Calculated properties

We ran ωB97X-D3(BJ) on the prereaction complex for the ligand exchange HfH2I2(g) + AlH3(g) → HfH3I(g) + AlH2I(g) (calculated as a singlet) and found that its Al–I separation for the bond created by the reaction is 4.51 Å and its Mayer bond order of the new Al–I bond made by the reaction is 0.00.